| Compound | Space group | Theory | Result |
|---|---|---|---|
| C14H15NOS | Pc | r²SCAN+rVV10 shifted to the HSE06 gap | long-wavelength refractive index 1.79; ε∞ 3.21; index of refraction at 589 nm 1.84; Δn(λ → ∞) 0.222; optical anisotropy Δn (589 nm) 0.254; Abbe no. 22 |
| Sillén X1 phase BaBiO2Br | - | r²SCAN shifted to the HSE06 gap | long-wavelength refractive index 2.02; ε∞ 4.07; index of refraction at 589 nm 2.07; Δn(λ → ∞) 0.111; optical anisotropy Δn (589 nm) 0.122; Abbe no. 26 |
| Rb2MnBr4 (rubidium manganese bromide) | P21/m | r²SCAN+U+rVV10 shifted to the HSE06 gap | long-wavelength refractive index 1.70; ε∞ 2.90; index of refraction at 589 nm 1.73; Δn(λ → ∞) 0.015; optical anisotropy Δn (589 nm) 0.016; Abbe no. 33 |
| orthorhombic lutetium molybdate | - | r²SCAN shifted to the HSE06 gap | long-wavelength refractive index 1.79; ε∞ 3.22; index of refraction at 589 nm 1.83; Δn(λ → ∞) 0.008; optical anisotropy Δn (589 nm) 0.008; Abbe no. 29 |
| C5H4ClN3O2 | Pnma | r²SCAN+rVV10 shifted to the HSE06 gap | long-wavelength refractive index 1.90; ε∞ 3.61; index of refraction at 589 nm 1.99; Δn(λ → ∞) 0.591; optical anisotropy Δn (589 nm) 0.684; Abbe no. 12 |
| LiMnFeF6 | P321 | r²SCAN+U shifted to the HSE06 gap | long-wavelength refractive index 1.57; ε∞ 2.47; index of refraction at 589 nm 1.62; Δn(λ → ∞) 0.006; optical anisotropy Δn (589 nm) 0.002; Abbe no. 13 |
| Cs2LiCaCl5 (cesium lithium calcium chloride) | Cmc21 | r²SCAN+rVV10 shifted to the HSE06 gap | long-wavelength refractive index 1.62; ε∞ 2.62; index of refraction at 589 nm 1.64; Δn(λ → ∞) 0.013; optical anisotropy Δn (589 nm) 0.014; Abbe no. 50 |
| InGa2PaBr8 (indium gallium protactinium bromide) | P2/m | r²SCAN+rVV10 shifted to the HSE06 gap | long-wavelength refractive index 2.15; ε∞ 4.64; index of refraction at 589 nm 2.76; Δn(λ → ∞) 0.128; optical anisotropy Δn (589 nm) 0.661; direct optical absorption onset E_onset at 1 μm⁻¹ 1.91 eV |
| C12H20N2O2S | P21 | r²SCAN+rVV10 shifted to the HSE06 gap | long-wavelength refractive index 1.64; ε∞ 2.71; index of refraction at 589 nm 1.67; Δn(λ → ∞) 0.152; optical anisotropy Δn (589 nm) 0.171; Abbe no. 37 |
| CdC6O4Cl2·3H2O | C2/c | r²SCAN+rVV10 shifted to the HSE06 gap | long-wavelength refractive index 1.87; ε∞ 3.51; index of refraction at 589 nm 2.03; Δn(λ → ∞) 0.399; optical anisotropy Δn (589 nm) 0.559; direct optical absorption onset E_onset at 1 μm⁻¹ 2.27 eV |
| AlNS2Cl6 | P21/m | r²SCAN+rVV10 shifted to the HSE06 gap | long-wavelength refractive index 1.93; ε∞ 3.71; index of refraction at 589 nm 2.07; Δn(λ → ∞) 0.267; optical anisotropy Δn (589 nm) 0.407; Abbe no. 5.5 |
| C22H24S2 | P-1 | r²SCAN+rVV10 shifted to the HSE06 gap | long-wavelength refractive index 1.88; ε∞ 3.54; index of refraction at 589 nm 1.98; Δn(λ → ∞) 0.521; optical anisotropy Δn (589 nm) 0.668; Abbe no. 10 |
| Cs2PbIBrCl2 | I4mm | r²SCAN shifted to the HSE06 gap + SOC | long-wavelength refractive index 1.91; ε∞ 3.65; index of refraction at 589 nm 2.07; Δn(λ → ∞) 0.067; optical anisotropy Δn (589 nm) 0.020; direct optical absorption onset E_onset at 1 μm⁻¹ 2.29 eV |
| TlCdIBr2 | P21/m | r²SCAN shifted to the HSE06 gap + SOC | long-wavelength refractive index 2.14; ε∞ 4.58; index of refraction at 589 nm 2.25; Δn(λ → ∞) 0.059; optical anisotropy Δn (589 nm) 0.072; Abbe no. 14 |
| Rb2CuBr2Cl2 | Cmce | r²SCAN+rVV10 shifted to the HSE06 gap | long-wavelength refractive index 1.85; ε∞ 3.43; index of refraction at 589 nm 2.00; Δn(λ → ∞) 0.015; optical anisotropy Δn (589 nm) 0.047; direct optical absorption onset E_onset at 1 μm⁻¹ 2.64 eV |
| C21H14NOP | P21 | r²SCAN+rVV10 shifted to the HSE06 gap | long-wavelength refractive index 1.92; ε∞ 3.67; index of refraction at 589 nm 2.05; Δn(λ → ∞) 0.479; optical anisotropy Δn (589 nm) 0.709; direct optical absorption onset E_onset at 1 μm⁻¹ 3.09 eV |
| K2InPuCl8 (potassium indium plutonium chloride) | P2/m | r²SCAN+rVV10 shifted to the HSE06 gap | long-wavelength refractive index 1.64; ε∞ 2.67; index of refraction at 589 nm 1.65; Δn(λ → ∞) 0.062; optical anisotropy Δn (589 nm) 0.067; Abbe no. 49 |
| Rb2Se3 | Cmc21 | r²SCAN+rVV10 shifted to the HSE06 gap | long-wavelength refractive index 2.28; ε∞ 5.18; index of refraction at 589 nm 2.65; Δn(λ → ∞) 0.645; optical anisotropy Δn (589 nm) 1.201; direct optical absorption onset E_onset at 1 μm⁻¹ 1.70 eV |
| ThCoSb (thorium cobalt antimonide) | F-43m | r²SCAN shifted to the HSE06 gap | long-wavelength refractive index 4.19; ε∞ 17.5; index of refraction at 589 nm 6.38; direct optical absorption onset E_onset at 1 μm⁻¹ 1.80 eV; theoretical excess of the optical onset over the energy gap 0.66 eV; direct optical absorption onset E_onset at 10 μm⁻¹ 1.92 eV |
| Ag2TeBr6 | R-3 | r²SCAN+rVV10 shifted to the HSE06 gap | long-wavelength refractive index 2.43; ε∞ 5.89; index of refraction at 589 nm 2.68; Δn(λ → ∞) 0.063; optical anisotropy Δn (589 nm) 0.099; Abbe no. 5.8 |
| CsFeGaF6 (cesium iron gallium fluoride) | C2 | r²SCAN+U shifted to the HSE06 gap | long-wavelength refractive index 1.44; ε∞ 2.07; index of refraction at 589 nm 1.45; Δn(λ → ∞) 0.002; optical anisotropy Δn (589 nm) 0.002; Abbe no. 74 |
| BaMgSe2 (barium magnesium selenide) | Cmcm | r²SCAN+rVV10 shifted to the HSE06 gap | long-wavelength refractive index 2.21; ε∞ 4.88; index of refraction at 589 nm 2.31; Δn(λ → ∞) 0.042; optical anisotropy Δn (589 nm) 0.040; Abbe no. 16 |
| LaCmCl6 | P-6 | r²SCAN+rVV10 shifted to the HSE06 gap | long-wavelength refractive index 1.89; ε∞ 3.58; index of refraction at 589 nm 1.92; Δn(λ → ∞) 0.038; optical anisotropy Δn (589 nm) 0.040; Abbe no. 43 |
| C3H9N9O2 | P21 | r²SCAN+rVV10 shifted to the HSE06 gap | long-wavelength refractive index 1.74; ε∞ 3.04; index of refraction at 589 nm 1.79; Δn(λ → ∞) 0.364; optical anisotropy Δn (589 nm) 0.401; Abbe no. 23 |
| NaMgHSe | R-3m | r²SCAN shifted to the HSE06 gap | long-wavelength refractive index 1.92; ε∞ 3.70; index of refraction at 589 nm 1.99; Δn(λ → ∞) 0.045; optical anisotropy Δn (589 nm) 0.050; Abbe no. 19 |
| TbAgSe2 (terbium silver selenide) | I41md | r²SCAN shifted to the HSE06 gap | long-wavelength refractive index 2.75; ε∞ 7.56; index of refraction at 589 nm 3.05; Δn(λ → ∞) 0.114; optical anisotropy Δn (589 nm) 0.155; direct optical absorption onset E_onset at 1 μm⁻¹ 2.57 eV |
| SrThBr6 (strontium thorium bromide) | C2/m | r²SCAN+rVV10 shifted to the HSE06 gap | long-wavelength refractive index 1.82; ε∞ 3.32; index of refraction at 589 nm 1.86; Δn(λ → ∞) 0.031; optical anisotropy Δn (589 nm) 0.033; Abbe no. 28 |
| CaFe2O4 | Cmcm | r²SCAN+U shifted to the HSE06 gap | long-wavelength refractive index 2.21; ε∞ 4.90; index of refraction at 589 nm 2.32; Δn(λ → ∞) 0.040; optical anisotropy Δn (589 nm) 0.057; Abbe no. 14 |
| AlSiPo | R-3m | r²SCAN+rVV10 shifted to the HSE06 gap | long-wavelength refractive index 3.10; ε∞ 9.58; index of refraction at 589 nm 3.58; Δn(λ → ∞) 0.186; optical anisotropy Δn (589 nm) 0.223; direct optical absorption onset E_onset at 1 μm⁻¹ 2.19 eV |
| SrMnSnBr6 (strontium manganese tin bromide) | P-31c | r²SCAN+U+rVV10 shifted to the HSE06 gap | long-wavelength refractive index 2.05; ε∞ 4.19; index of refraction at 589 nm 2.15; Δn(λ → ∞) 0.034; optical anisotropy Δn (589 nm) 0.036; Abbe no. 14 |
| C11H7N5 | Cc | r²SCAN+rVV10 shifted to the HSE06 gap | long-wavelength refractive index 1.90; ε∞ 3.63; index of refraction at 589 nm 1.99; Δn(λ → ∞) 0.642; optical anisotropy Δn (589 nm) 0.765; Abbe no. 13 |
| C14H14CoN8O2 | P21/c | r²SCAN+rVV10 shifted to the HSE06 gap | long-wavelength refractive index 1.85; ε∞ 3.42; index of refraction at 589 nm 1.93; Δn(λ → ∞) 0.436; optical anisotropy Δn (589 nm) 0.492; direct optical absorption onset E_onset at 1 μm⁻¹ 2.73 eV |